We ran HISS on the (001) surface of AuPdBa$_{4}$ (space group C2/c) (9.5-Å-thick slab) and found that its work function is 2.4 eV.

We ran DFT (r2SCAN) on the (110) surface of ZnHgSSe (space group P222$_{1}$) (4.1-Å-thick slab) and found that its surface energy per unit area is 0.2 J/m2.

When the (100) surface of MnCuCs$_{2}$Cl$_{6}$ (space group I4/mmm) (7.2-Å-thick slab) is calculated with HISS, the E$_{vac}$ − E$_{VBM}$ is 6.6 eV.

We ran r2SCAN+rVV10 on Zr2CoPtCu2Al2 (space group P-4m2) and found that its V/N is 15 Å^3/atom.

When a neutral Si-on-Pt antisite (site 2 of 3) in Pt$_{4}$Y$_{2}$Ge$_{3}$Si (space group P-4m2) (supercell size: 30 atoms) is calculated with HSEsol, the electronic DOS in a window of about ±0.4 eV centered on the Fermi energy is 0.303 states/eV per atom.

We ran DFT-PBEsol on the (110) surface of MoCo3Al2 (space group P4/mmm) (7.7 Å film) and found that its work function is 4.8 eV.

When a nanosheet of Nb$_{2}$MnS$_{6}$ (space group C2/m) (2L) is calculated with rVV10 (remark: not the ground state), the theoretical bandgap is 0.0 eV.

We ran DFT (LDA) on a neutral Ta vacancy defect (site 3 of 3) in TiTa$_{3}$C$_{3}$Si (space group Cm) (supercell size: 24 atoms) and found that its electronic DOS in a window of about ±0.4 eV centered on the Fermi energy is 0.323 states/eV per atom.

When Au2C3S3 (space group P-1) is calculated with SOGGA (remark: doubtful: it includes the strain energy of another functional's geometry), the formation enthalpy is 0.1 eV/atom.

We ran PET-OMAD-S (machine-learned potential) on Ge substituting for As (site 3 of 4) in CoPdAs6 (space group C2/m) (1 in 24) and found that its substitution energy E$_{sub}$ is -0.1 eV.

We ran DFT (LDA) on B substituting for S in LaCu2Bi2S2O4 (space group C2/m) (1 in 8) and found that its electronic DOS in a window of about ±0.4 eV centered on the Fermi energy is 0.221 states/eV per atom.

Measurements on FeSO4 (phase not stated) find a density of 3.65 g/cm³. We ran hybrid DFT (HSE06) on FeSO$_{4}$ (space group Pmn2$_{1}$) (remark: not the ground state) and found that its unit-cell parameter a is 6.018 Å, its b-axis length is 4.783 Å, its c lattice constant is 4.719 Å, its calculated density is 3.714 g/cc, its nearest-neighbor distance averaged over all atoms is 1.570 Å and its minimum atomic pair distance r$_{min}$ is 1.447 Å.